Computed values

When the (01-15) surface of takedaite (tricalcium borate) is calculated with r²SCAN, the surface energy γ is 0.87 J/m^2.

When delta-strontium metasilicate is calculated with G₀W₀@r2SCAN, the computed G₀W₀ gap is 7.63 eV.

When monoclinic BaV4O8 (space group C2/m) is calculated with HSE06, the enthalpy of formation is -2.75 eV atom⁻¹.

We ran r2SCAN0 on rhombohedral Sr4HfO6 (space group R-3c) and found that its V/N is 15.5 Å³/atom.